Calculated properties

2H-aluminum nitride, Si replacing Al next to Li replacing Al, lowest-energy configuration for each charge state by DD-r²SCAN (remark: the spin is unsure; not checked against measurements) -> minimum eigenvalue of the elastic dipole tensor P(q = +1), electron chemical potential at the VBM (positive for a defect that expands the host) -2.9 eV, intermediate principal value of the elastic dipole tensor (positive = expansive) for charge state +1, Fermi level at the VBM 0.7 eV, maximum eigenvalue of the elastic dipole tensor Pij for q = +1 and EF = E_VBM (positive = expansive) 5.3 eV
monoclinic HfO2 (P21/c), C on O's site next to Sc on Hf's site, in its lowest form at each charge by DD-r²SCAN (remark: not checked against measurements) -> minimum eigenvalue of the elastic dipole tensor P(q = +3), electron chemical potential at the VBM (positive for a defect that expands the host) -0.9 eV, intermediate principal value of the elastic dipole tensor (positive = expansive) for charge state +3, Fermi level at the VBM 8.6 eV, maximum eigenvalue of the elastic dipole tensor Pij for q = +3 and EF = E_VBM (positive = expansive) 11.1 eV